Calculated properties

| compound | space group | functional | result | experiment |
|---|---|---|---|---|
| TaNbN3 (tantalum niobium nitride) | R-3 | r2SCAN | ρ 9.09 g cm⁻³; formation energy ΔE_cp relative to the most competing phases 126 meV/atom; crystal binding energy relative to isolated atoms 6.87 eV/atom; electronic DOS g(E_F) 0.43 per eV per atom | - |
| CdZn3B6O13 | R3m | r2SCAN | ρ 4.49 g cm⁻³; formation energy ΔE_cp relative to the most competing phases 10 meV/atom; crystal binding energy relative to isolated atoms 5.68 eV/atom | - |
| CaZn2Ga2P4 | R-3m | r2SCAN | ρ 3.98 g cm⁻³; formation energy ΔE_cp relative to the most competing phases 114 meV/atom; crystal binding energy relative to isolated atoms 3.28 eV/atom | - |
| CaAlON | P3m1 | r2SCAN | ρ 3.28 g cm⁻³; formation energy ΔE_cp relative to the most competing phases 169 meV/atom; crystal binding energy relative to isolated atoms 5.58 eV/atom | - |
| Ge2SiAs | R-3m | r2SCAN+D4 | ρ 4.58 g cm⁻³; formation energy ΔE_cp relative to the most competing phases 58 meV/atom | - |
| alpha-tungsten monoboride | I41/amd | r2SCAN | ρ 15.63 g cm⁻³; formation energy ΔE_cp relative to the most competing phases -62 meV/atom; crystal binding energy relative to isolated atoms 7.46 eV/atom; electronic DOS g(E_F) 0.28 per eV per atom | density 16 g/cm³ (tetragonal, X-ray density), cohesive energy 7.73 eV per atom (tetragonal, atomization energy from thermochemical data at 298 K) |
| Ba2Sn intermetallic | P63/mmc | HSE06 | ρ 5.16 g cm⁻³; formation energy ΔE_cp relative to the most competing phases 47 meV/atom | - |
| rhombohedral perovskite lanthanum gallate | - | r2SCAN | ρ 7.23 g cm⁻³; formation energy ΔE_cp relative to the most competing phases -15 meV/atom; crystal binding energy relative to isolated atoms 6.02 eV/atom | LaGaO3 (perovskite, Pnma): density 7.208 g/cm³ (from unit-cell volume) |
| Hg3In2 intermetallic | I-43d | PBEsol | ρ 10.40 g cm⁻³; formation energy ΔE_cp relative to the most competing phases 88 meV/atom; electronic DOS g(E_F) 0.45 per eV per atom | - |
| Ti4AlSiN2 | Pmma | r2SCAN | ρ 4.52 g cm⁻³; formation energy ΔE_cp relative to the most competing phases 43 meV/atom; crystal binding energy relative to isolated atoms 5.88 eV/atom; electronic DOS g(E_F) 0.40 per eV per atom | - |
| Cs2CrTe2 (cesium chromium telluride) | Ibam | r2SCAN | ρ 4.30 g cm⁻³; formation energy ΔE_cp relative to the most competing phases -8 meV/atom; crystal binding energy relative to isolated atoms 2.81 eV/atom | - |
| InSn3As | Pmn21 | r2SCAN+rVV10 | ρ 5.63 g cm⁻³; formation energy ΔE_cp relative to the most competing phases 33 meV/atom; crystal binding energy relative to isolated atoms 3.30 eV/atom; electronic DOS g(E_F) 0.01 per eV per atom | - |